Calculated properties

HSE06 on r²SCAN geometries predicts that a Ga atom (bonded to 5 O at 1.83 to 2.09 Å) in a-InGaZnO4 model prepared by cooling at 270 K/ps (defect-free, quenched sample 3) (remark: such values missed their lab check; a learned potential made the glass) has a ⁷¹Ga quadrupolar coupling constant C_Q of -18.5 MHz.